LAK on r²SCAN geometries gives an O atom (bonded to 1 In, 1 Ga and 1 Zn; 3.55 Å from the defect) at an O vacancy holding one H (charge -1; as H on metal; the missing O was bonded to 1 In, 1 Ga and 2 Zn; nearest metals Zn at 1.9 Å, Zn at 2.1 Å, In at 2.7 Å, Ga at 2.7 Å and Zn at 3.1 Å) in amorphous InGaZnO4 (remark: such values missed their lab check; a learned potential made the glass; metals trap two of the electrons, and in HSE06 such forms are almost never as stable as charge +1; the sign means little, as η is near 1) a quadrupole coupling C_Q of ¹⁷O of -4.36 MHz.